First-principles data

Q: What does r2SCAN give for PdIr2F9 in P321?
A: The phonon contribution to the Helmholtz free energy (T = 50 K) is 52 meV per atom, the phonon contribution to the Helmholtz free energy (T = 100 K) is 49 meV per atom, the phonon contribution to the Helmholtz free energy (T = 200 K) is 36 meV per atom, the phonon contribution to the Helmholtz free energy (T = 298 K) is 13 meV per atom, the phonon contribution to the Helmholtz free energy (T = 600 K) is -94 meV per atom and the phonon contribution to the Helmholtz free energy (T = 1000 K) is -293 meV per atom.

Q: What does r2SCAN give for rhombohedral CaMg2TeO6 in R3?
A: The phonon contribution to the Helmholtz free energy (T = 50 K) is 72 meV per atom, the phonon contribution to the Helmholtz free energy (T = 100 K) is 71 meV per atom, the phonon contribution to the Helmholtz free energy (T = 200 K) is 65 meV per atom, the phonon contribution to the Helmholtz free energy (T = 298 K) is 51 meV per atom, the phonon contribution to the Helmholtz free energy (T = 600 K) is -25 meV per atom and the phonon contribution to the Helmholtz free energy (T = 1000 K) is -181 meV per atom.

Q: What does r²SCAN+U give for monoclinic SrV6O11 in Cc?
A: The phonon contribution to the Helmholtz free energy (T = 50 K) is 68 meV per atom, the phonon contribution to the Helmholtz free energy (T = 100 K) is 67 meV per atom, the phonon contribution to the Helmholtz free energy (T = 200 K) is 60 meV per atom, the phonon contribution to the Helmholtz free energy (T = 298 K) is 45 meV per atom, the phonon contribution to the Helmholtz free energy (T = 600 K) is -35 meV per atom and the phonon contribution to the Helmholtz free energy (T = 1000 K) is -197 meV per atom.

Q: What does r2SCAN give for tetragonal Cs2SrV4O12 in P4/mmm?
A: The phonon contribution to the Helmholtz free energy (T = 50 K) is 66 meV per atom, the phonon contribution to the Helmholtz free energy (T = 100 K) is 63 meV per atom, the phonon contribution to the Helmholtz free energy (T = 200 K) is 48 meV per atom, the phonon contribution to the Helmholtz free energy (T = 298 K) is 25 meV per atom, the phonon contribution to the Helmholtz free energy (T = 600 K) is -81 meV per atom and the phonon contribution to the Helmholtz free energy (T = 1000 K) is -276 meV per atom.